Q: What does r2SCAN and r2SCAN+rVV10 give for Cs2Mg(SCN)4·2H2O (space group C2/c, no. 15)?
A: The highest polar LO phonon frequency is 3741 cm-1.

Q: What does r2SCAN and r2SCAN+rVV10 give for F1 P3 Sr5 (space group P63/mcm, no. 193) (remark: has imaginary modes)?
A: The highest polar LO phonon frequency is 311 cm-1.

Task: estimate the r2SCAN+U and HSE06 result for F6 Ni1 Ru1 (space group R-3, no. 148).
Answer: highest polar LO phonon frequency 682 cm-1

Q: What does DFT-r2SCAN give for lithium triniobate (space group C2/c, no. 15)?
A: The highest polar LO phonon frequency is 897 cm-1.

Task: estimate the DFT-r2SCAN result for strontium scandate (space group Fd-3m, no. 227).
Answer: highest polar LO phonon frequency 646 cm-1

Task: estimate the DFT-r2SCAN result for CaReO4Cl·2H2O (space group Cmcm) (remark: has imaginary modes).
Answer: highest polar LO phonon frequency 3498 cm-1

Task: estimate the DFT-r2SCAN result for BiScO4 (space group Cmmm).
Answer: highest polar LO phonon frequency 709 cm-1

Task: estimate the r2SCAN and r2SCAN+rVV10 result for K2TeCl6 (space group P21/c).
Answer: highest polar LO phonon frequency 299 cm-1

Task: estimate the DFT-r2SCAN result for Ca4PtO6 (space group R-3c).
Answer: highest polar LO phonon frequency 647 cm-1

Task: estimate the r2SCAN and r2SCAN+rVV10 result for CdC2O2N2H6I2 (space group P-1, no. 2).
Answer: highest polar LO phonon frequency 3583 cm-1

Q: What does DFT-r2SCAN give for NaNd(SO4)2 (space group P-1)?
A: The highest polar LO phonon frequency is 1248 cm-1.

Task: estimate the r2SCAN and r2SCAN+rVV10 result for HgZn2Se3 (space group Cc).
Answer: highest polar LO phonon frequency 241 cm-1